{"compound": "Li4FeAsO6", "space_group": "C2", "method": "HSE06", "calculated band gap [eV]": 3.63}
{"compound": "Pd3Ga2", "space_group": "R-3m", "method": "r²SCAN", "calculated band gap [eV]": 0.00}
{"compound": "SnPtRh", "space_group": "P6_3/mmc", "method": "r²SCAN", "calculated band gap [eV]": 0.00}
{"compound": "NaCaBiBr6", "space_group": "P-31c", "method": "HSE06", "calculated band gap [eV]": 4.50}
{"compound": "Ba8As4OF2", "space_group": "I4/mmm", "method": "HSE06", "calculated band gap [eV]": 1.21}
{"compound": "Bi2TlRb3Se6", "space_group": "C2/m", "method": "r²SCAN+rVV10", "calculated band gap [eV]": 1.08}
{"compound": "CH4MoN2O4", "space_group": "P2/c", "method": "HSE06", "calculated band gap [eV]": 4.24}
{"compound": "SnRuU", "space_group": "P-62m", "measured": "band gap 0 eV (ZrNiAl type, a metal, no gap)", "method": "HSE06", "calculated band gap [eV]": 0.00}